Computed values

Calculations on Ti3FeRu5Si3 [Imm2] with SevenNet-l3i5 (machine-learned potential) yield an arithmetic mean of the Voigt and Reuss shear moduli of 56.48 GPa, an aggregate Young's modulus Y (VRH) of 158.0 GPa, a highest Gamma-point phonon wavenumber of the calculated cell of 315.0 cm^-1, a TiFe2Si–TiRu2Si mixing energy (Fm-3m endmembers as reference) of 25.60 meV per atom, a Voigt-Reuss-Hill Poisson ratio ν_VRH of 0.399 and a polycrystalline longitudinal sound velocity of 6.415 km/s.
Calculations on As at the S position (site 3 of 4) in Cd6ZnS4Se3 [R3m, no. 160] (substituted fraction x = 1/12) with r²SCAN yield a unit cell dimension a of 4.174 Å, a unit cell dimension c of 72.65 Å, an average bond length at the dopant site (4 nearest neighbors) of 2.587 Å and a ΔV_atom/V_atom of 0.542 %.
With SG4, we obtain for a Hf2TaAu(110) slab [P4/mmm, no. 123] (film 7.1 angstroms in thickness) a density of states within about 0.2 eV of the Fermi energy of 1.072 states/eV per atom.
With HSEsol, we obtain for a Pd6CuZn2(100) slab [Fmmm, no. 69] (film 6.0 angstroms in thickness) a calculated band gap of 0.0 eV.
With WC, we obtain for a neutral Cl vacancy defect in a sheet of CdCl2 (cadmium chloride) (36-site supercell) (remark: doubtful) an electron affinity (EA) of 5.1 eV.
With PET-OMat-S (machine-learned potential), we obtain for a Nb2MnPd(110) slab [P4/mmm, no. 123] (film 6.1 angstroms in thickness) a surface energy of 1.9 J/m².
With GGA-PBEsol, we obtain for a neutral Si vacancy in Hf5C3Si2 [C2/m] (30-atom cell, from the pure elements) a defect formation enthalpy ΔH_f of 2.6 eV.
With HSEsol, we obtain for a CaAgBi(10-10) slab [P63mc, no. 186] (film 4.2 angstroms in thickness) a calculated direct gap E_g,dir of 0.906 eV.
With LAK, we obtain for As substituting for V in VPt3 [Pm-3m] (25% As) a density of states within about 0.4 eV of the Fermi energy of 0.778 states/eV per atom, a spin polarization P close to the Fermi level of 34.55 %, a total spin magnetic moment of the cell of 5.626 μ_B and a highest spin moment of any atom of 1.707 μ_B.
With HSE, we obtain for Mn at the Cu position in Rh2CuSi [Fm-3m, no. 225] (substituted fraction x = 1/8) a density of states within about 0.4 eV of the Fermi energy of 0.232 states/eV per atom, a spin polarization P close to the Fermi level of -8.67 %, a total spin magnetic moment of the cell of 5.651 μ_B and a highest spin moment of any atom of 4.177 μ_B.
Calculations on BaPdO3 [P63mc, no. 186] with MGGAC yield a hole eff. mass (directional harmonic avg.) of 3.351 m_e.
Calculations on a neutral Se vacancy (next to 3 Sn) in a sheet of TaSn2Se6 (27-atom cell, from the pure elements) with GGA-PBEsol yield a defect formation enthalpy ΔH_f of 0.8 eV.